Calculated properties

diamond cubic Si (space group Fd-3m), In on Si's site next to interstitial O, net spin 0 μB at charge +1 and 1 μB at charge 0
functional: DFT (r2SCAN)
remark: one charge would lose its carrier to a band
mass-weighted displacement ΔQ between the charge states (+1/0): 2.61 amu^½ Å
largest displacement of an atom between the charge states (+1/0): 0.21 Å

cubic GaAs, complex of a gallium-on-arsenic antisite defect and a sulfur atom occupying an arsenic lattice site, charge -1, atom: S with 4 Ga at 2.42 to 2.59 Å, part of the defect
functional: DFT (r2SCAN)
Bader charge of S (ground state): -0.88 e

hydroxylated (101) face of α-cristobalite SiO2 with 4.9 OH nm⁻² present as single silanols, band of the bend of OH bonded to Si (mixed with the Si-O stretch of OH bonded to Si; 2 modes per cell) at the reacting site before the step O-SiMe3* + InMe3 → O-InMe2* + SiMe4 (earlier: SiMe3(NMe2) binds at O-H and loses NMe2 as HNMe2), 1.6 nm² cell
functional: r²SCAN+rVV10
remark: such values missed their lab check in r2SCAN+rVV10
harmonic wavenumber (intensity-weighted mean): 900 cm-1

InGaZnO4 (R3m) with Br on 1.56% of the O sites (7.7×10²⁰ cm⁻³), crystal with Ga and Zn in separate layers, periodic array of neutral dopants, site beside 1 Ga and 3 Zn, at the undoped r2SCAN lattice, no spin-orbit coupling
functional: TASK on r²SCAN geometries
remark: the same calculation in HSE06 missed its lab check
calculated change in the band gap on doping (between the host-like band edges): 0.041 eV

vitreous As2Se3, reaction As-Se + HCl → As-Cl + H-Se of one molecule with one As-Se bond, at one 2.42 Å bond picked as typical, with the attacked As bonded to 3 Se, and the leaving Se to 2 As at an angle of 100° to the bond
functional: r²SCAN+rVV10
remark: a learned potential made the glass
zero-point correction to the energy of the molecule beside the bond before it reacts (relative to the free gas and the empty glass): 0.04 eV
zero-point correction to the reaction energy (from the free gas and the empty glass): 0.05 eV

In-Ga-Zn oxide (amorphous, 5:1:6 metal atomic ratio), O atom (neighbours Zn at 1.95 Å (which has 4 O), Zn at 2.01 Å (5 O), Zn at 2.04 Å (4 O), Zn at 2.07 Å (4 O)), defect-free, quenched sample 5, 1 eV broadening, energy scale calibrated to ZnO's measured peak
functional: LAK with a full core hole on r²SCAN geometries
remark: such values missed their lab check; a learned potential made the glass
onset of the O K-edge absorption (where the cross-section reaches 0.25 Mb): 532.03 eV
centroid of the O K-edge absorption (over 528 to 548 eV): 538.07 eV
peak energy of the O K-edge absorption (the only peak): 535.1 eV

2H-MoS2 (space group P63/mmc), C on S's site next to a vacancy of S, 2H polytype, at the measured lattice, charge -1, Cs but nearly C3v symmetry, local vibrational mode: the 2nd highest of 3
functional: RPBE
harmonic wavenumber: 703 cm-1

diamond-cubic Ge (space group Fd-3m), substitutional nickel, neutral, 1e20 defects/cm³
functional: r²SCAN + T-matrix and Boltzmann transport
remark: this method missed its lab check; rough, as its electronic state depends on the k-points
reduction of the lattice thermal conductivity at 300 K: 66 %
added thermal resistivity at 300 K: 32 m K/kW

In-Ga-Zn oxide (amorphous, 10:1:1 metal atomic ratio), In atom (with a share of the trapped electrons; neighbours O at 2.15, 2.16, 2.26 and 2.28 Å; nearest metal In at 3.10 Å; 4.09 Å from the defect) at interstitial H (charge -1; as a hydroxyl; nearest metals In at 2.7 Å, In at 2.8 Å, Zn at 2.9 Å, In at 3.2 Å and In at 3.3 Å)
functional: DFT (r2SCAN)
remark: such values missed their lab check, which had only other elements; a learned potential made the glass; it may ionize in a larger cell; metals trap two of the electrons, and in HSE06 such forms are almost never as stable as charge +1
quadrupole coupling C_Q of ¹¹⁵In: -201 MHz
field-gradient asymmetry η: 0.50

C (space group Fd-3m), substitutional cobalt, net spin 2 μB at charge -1 and 3 μB at charge -2
functional: DD-r²SCAN + one-dimensional multiphonon theory with HSE06 coupling
remark: other routes probably dominate; such values missed their lab check badly, and real capture can be far faster
direct multiphonon capture cross-section at 300 K (electron capture at charge -1): 5.9e-23 cm²

a-Si2N2O (1.7 NH2 nm⁻², 3.4 OH nm⁻², 3.4 NH nm⁻²), etch step (*N)(*O)2Si(NH2) + HF(g) + H2O(g) → (*O)2SiF(NH2) + *NH + H2O(g) (HF breaking the Si-N back bond, with H2O as the proton's relay), at the Si that starts bonded to O at 1.63, O at 1.64, N at 1.71 and N at 1.72 Å, whose 1.72 Å bond breaks, 1.18 nm² cell
functional: RPBE//r²SCAN+rVV10
remark: not checked against measurements; its edge-sharing tetrahedra may be unusually reactive; one patch of a glass that a learned potential made; one site of one small amorphous model; the surface is metastable, as it has a lower form
reaction energy (from the separated reactants to the separated products): -0.09 eV
reaction energy (from the separated reactants to the adsorbed products, before desorption): -0.30 eV
desorption energy of the gaseous product: 0.21 eV

GaN (space group F-43m), in shear on (111) along [1-10], other stresses relaxed
functional: HSE06 on r²SCAN geometries
remark: the same calculation in r2SCAN missed its lab check
ideal shear strength (estimated at r2SCAN's peak strain): 18.3 GPa

amorphous In-Ga mixed oxide with a molar In-to-Ga ratio of 1:1, In atom (bonded to 6 O at 2.10 to 2.24 Å), defect-free, quenched sample 6
functional: LAK on r²SCAN geometries
remark: such values missed their lab check, which had only other elements; a learned potential made the glass
quadrupole coupling C_Q of ¹¹⁵In: 96 MHz

ZrN (space group Fm-3m), in tension along [221], other stresses relaxed
functional: DFT (r2SCAN)
distance between the Zr-N neighbours that the load stretches most (at 27.5% tensile strain): 2.576 Å
distance between the Zr-N neighbours that the load stretches most (at 30% tensile strain): 2.610 Å
distance between the Zr-N neighbours that the load stretches most (at 32.5% tensile strain): 2.647 Å
distance between the Zr-N neighbours that the load stretches most (at 35% tensile strain): 2.684 Å
distance between the Zr-N neighbours that the load stretches most (at 37.5% tensile strain): 2.721 Å

*N2O → *NO + *N on N(CH3)2*-precovered Mo(110), 4.5 N(CH3)2* nm⁻², 1.12 nm² cell
functional: harmonic transition-state theory on RPBE//rev-vdW-DF2
remark: an adsorbed state may be short-lived; it may split as it lands; the layer rearranges into a higher form than its reference, and a lower one may exist; no saddle, as the path falls straight to the products
log10 of the forward rate constant in s⁻¹ (200 °C): 13.0
log10 of the forward rate constant in s⁻¹ (300 °C): 13.1
log10 of the forward rate constant in s⁻¹ (400 °C): 13.1

a 5-atom Sb cluster on monolayer 1T-SnS2, lowest flat-lying form
functional: r²SCAN+rVV10
shortest Sb-Sb distance within the cluster: 2.67 Å
shortest distance to a surface S atom: 3.56 Å
net Bader charge on the cluster: 0.25 e
net Hirshfeld spin moment on the cluster: 0.9 μB
adhesion energy against the free cluster frozen in this shape (positive if bound): 0.81 eV

the reaction Ir(hfac)(CO)2* → Ir(CO)2* + hfac* on Ir(111) precovered with 6.2 CH3 per nm², 1.61 nm² cell, hfac: hexafluoroacetylacetonate
functional: harmonic transition-state theory on rev-vdW-DF2
remark: this method missed its lab check on clean surfaces' barriers; the barrier may be too high, as the path starts above the reactants' lowest state; may be too fast, as any rise to the separated fragments isn't counted
log10 of the forward rate constant in s⁻¹ (200 °C): -9.0
log10 of the forward rate constant in s⁻¹ (300 °C): -5.2
log10 of the forward rate constant in s⁻¹ (400 °C): -2.5
log10 of the reaction probability per collision from the gas (300 °C, if the layer doesn't block it): -9.5

B1 MgO, complex of a sodium atom occupying a magnesium lattice site and a titanium atom occupying a magnesium lattice site, charge 0, spin 1/2, about Cs symmetry, nucleus: Na with 6 O at 2.19 to 2.24 Å, part of the defect, 2.97 Å from the atom with the most spin
functional: hybrid DFT (HSE06)
quadrupole coupling eQVzz/h of ²³Na: -0.47 MHz
net spin on the atom (in its Voronoi cell): 0.001 electrons

abstraction reaction NH2 + Co(acac)2 → NH3 + Co(CH3C(O)CHC(CH2)O)(acac) (gas phase), acac: acetylacetonate
functional: transition-state theory with Eckart tunneling on PW6B95-D3(BJ)//ωB97X-D3(BJ)
remark: not checked against measurements
log10 of the rate constant in cm³ molecule⁻¹ s⁻¹ (100 °C, high-pressure limit): -15.0
log10 of the rate constant in cm³ molecule⁻¹ s⁻¹ (200 °C, high-pressure limit): -14.7
log10 of the rate constant in cm³ molecule⁻¹ s⁻¹ (300 °C, high-pressure limit): -14.4
log10 of the rate constant in cm³ molecule⁻¹ s⁻¹ (400 °C, high-pressure limit): -14.1

splitting of surface-bound SiH2I2 into adsorbed SiHI2 and one hydrogen adatom on the silicon-terminated (111) face of C54-structure TiSi2 precovered with 8.8 extra silicon atoms per square nanometer, 1.36 nm² cell
functional: rev-vdW-DF2
Si-H distance in the transition state (breaking bond): 1.72 Å
magnitude of the transition state's imaginary frequency (rigid slab): 425 cm-1
net Bader charge on the adsorbate in the transition state: -0.36 e
zero-point correction to the forward barrier: -0.11 eV

gaseous WCl5(py)⁻, triplet, anion of: pentachloro(pyridine)tungsten
functional: ωB97X-D3(BJ)
highest Hirshfeld spin population on one Cl atom: 0.14
Hirshfeld spin population on the pyridine ligand: 0.09

wurtzite GaN with Li on 16.7% of the cation sites and Nb on 16.7% of the cation sites, stress-free, one quasi-random Ga32Li8Nb8N48 cell, lowest unconstrained path found for polarization reversal in 48 formula units
functional: HSE06 on r²SCAN+rVV10 geometries
calculated band gap (at the transition state): 1.40 eV

monoclinic HfO2 (space group P2_1/c), complex of a vacancy on the hafnium sublattice and hydrogen at an interstitial site, net spin 1 μB at charge 0 and 0 μB at charge -1
functional: HISS
remark: such values missed their lab check
emission width at 0 K (electron capture at charge 0): 0.61 eV

beta-Si3N4, complex of a phosphorus atom occupying a silicon lattice site and a titanium atom occupying a silicon lattice site, in its lowest form at each charge
functional: hybrid DFT (HSE06)
remark: not checked against measurements
relaxation volume (charge -2, Fermi level at the valence band top): 11.4 Å³
relaxation volume (charge -2, Fermi level at the conduction band bottom): 6.9 Å³

Pbcn-phase Hf0.75Zr0.25O2 with Ga substituting 6.25% of the cations, compensated by O vacancies at 1.56% of O sites, stress-free, one quasi-random Hf23Zr7Ga2O63 cell
functional: DFT (PBEsol)
remark: not checked against measurements
energy relative to the polar Pca21 phase: 67.4 meV per formula unit

Nb adatom on free-standing O-doped 1H-MoSe2 monolayer (one upper-face Se replaced by O)
functional: r²SCAN+rVV10
remark: not checked against measurements; a trap on the path costs more to leave; from below, a trap on the path costs more to leave; the highest hop lies on one face, not in the crossing; assumes that the spin changes freely
barrier to pass through the sheet from where it lands (from above): 1.17 eV
barrier to pass through the sheet from where it lands (from below): 0.43 eV

the reaction Cu(P(CH3)3)(Cp)* → Cu(Cp)* + P(CH3)3* on Al-terminated θ-CuAl2(001) precovered with 16.4 H per nm², 1.83 nm² cell
functional: harmonic transition-state theory on optB88-vdW//rev-vdW-DF2
remark: the same calculation in rev-vdW-DF2 missed its lab check on clean surfaces' barriers; the surface itself rearranges; the layer rearranges into a higher form than its reference, and a lower one may exist; may include a further rebuilding of the surface; may be too fast, as any rise to the separated fragments isn't counted
log10 of the forward rate constant in s⁻¹ (200 °C): 8.6
log10 of the forward rate constant in s⁻¹ (300 °C): 9.4
log10 of the forward rate constant in s⁻¹ (400 °C): 9.9
log10 of the reaction probability per collision from the gas (300 °C, if the layer doesn't block it): -2.0

Ru (space group P6_3/mmc), decohesion at a (0001) layer of germanium atoms substituting for ruthenium, 3.95 Ge per nm² or 1 per 4 primitive cells of the plane, neutral cell, cut between atomic planes 2.13 Å apart
functional: DFT (r2SCAN)
remark: r2SCAN probably overstates the clean faces' magnetism
traction (at a rigid opening of 0.25 Å): 28.9 GPa
traction (at a rigid opening of 0.45 Å): 33.5 GPa
traction (at a rigid opening of 0.65 Å): 32.3 GPa
traction (at a rigid opening of 0.9 Å): 27.8 GPa
traction (at a rigid opening of 1.4 Å): 17.0 GPa
traction (at a rigid opening of 2.2 Å): 6.08 GPa

vacuum-separated ZrO2 (-111) slab containing 6 cation layers and constructed from the monoclinic structure (space group P21/c), with 2 H2O taken up on each face, doped with 2 N for O and 1 O vacancy per 44 Å² cell, dopants in the second cation layer
functional: r²SCAN+rVV10
remark: not checked against measurements
mean number of cations bound to N: 4
mean bond length of N: 2.140 Å
mean Bader charge of N: -1.69 e
shortest distance from O vacancy to N: 2.26 Å
shortest distance from N to N: 3.71 Å
mean change in the bond vectors far from the dopants: 0.01 Å

gaseous Ga(OAc)2, name: bis(acetato)gallium
functional: binary-encounter-Bethe (BEB) theory on G0W0 levels//ωB97X-D3(BJ)
remark: not checked against measurements
electron-impact ionization rate coefficient (Maxwellian electrons, kT = 2 eV): 3.5e-16 m³/s
electron-impact ionization rate coefficient (Maxwellian electrons, kT = 3 eV): 2.8e-15 m³/s
electron-impact ionization rate coefficient (Maxwellian electrons, kT = 5 eV): 1.9e-14 m³/s
electron-impact ionization rate coefficient (Maxwellian electrons, kT = 10 eV): 1.1e-13 m³/s

RuO2(110)-supported Pd_5 cluster (bare support), lowest flat-lying form
functional: DFT (PBEsol)
remark: the slab's magnetism may be an artefact
shortest Pd-Pd distance within the cluster: 2.51 Å
shortest distance to a surface O atom: 2.05 Å
net Bader charge on the cluster: 1.05 e
net Hirshfeld spin moment on the cluster: 0.0 μB
adhesion energy against the free cluster frozen in this shape (positive if bound): 8.30 eV

Σ5 (210)[001] symmetric tilt GB in CsCl-type NiAl with W on Ni sites, 1.36 solute atoms per nm²
functional: DFT (PBEsol)
remark: not checked against measurements
segregation energy from the same sort of site in bulk NiAl (negative if bound) (most stable site): -0.29 eV